Computed values

stibioclaudetite (SbAsO$_{3}$); PBE+D3 (remark: doubtful: it includes the strain energy of another functional's geometry); excess enthalpy over a mechanical mixture of P21/c As$_{2}$O$_{3}$ and P21/c Sb$_{2}$O$_{3}$ -19.78 meV/atom